Computed values

HSE06 run on bixbyite In2O3 [Ia-3], Al on In's site next to Mg on In's site, charge 0, spin 1/2, on the In site with 6 O at a mean 2.18 Å and the In site with 6 O at a mean 2.19 Å, about C1 symmetry, nucleus: In with 6 O at 2.13 to 2.35 Å, 2.35 Å from the atom with the most spin (remark: a lower, rearranged state exists; the isotropic part lacks core polarization) finished: smallest-magnitude principal value of the ¹¹⁵In hyperfine tensor = -34.4 MHz, principal ¹¹⁵In hyperfine coupling constant of intermediate magnitude = -36.1 MHz, largest-magnitude principal value of the ¹¹⁵In hyperfine tensor = -41.2 MHz
r²SCAN run on gallium(III) nitride (GaN), vacancy-Zn pair (V_Ga–Zn_Ga), M_tot = 2 μ_B at q = 0, M_tot = 3 μ_B at q = -1, metastable state at q = 0 (remark: the same atoms are lower as another defect; may be a broken-symmetry spin state; the spin is unsure; this method missed its lab check) finished: transition level ε(0/−) measured from the VBM = 0.44 eV, transition level ε(0/−) measured down from the CBM = 1.92 eV
HSE06 run on cubic ordered Ga0.75Al0.25P [P-43m, No. 215], Si at an interstitial site (Si_i), atomically ordered alloy, each species in equilibrium with its pure elemental phase (remark: a lower state may be missing; not checked against measurements) finished: energy of formation for net charge +2 with the electron chemical potential at the VBM = 2.25 eV
ωB97M(2)//PBE0-D3(BJ) run on gaseous NiCp(NO) finished: energy of the triplet relative to the broken-symmetry singlet = 145.4 kJ/mol